First-principles data

ordered Na1.5Li1.5H2At (C222); PBEsol (remark: doubtful); electron band mass 0.39 m_e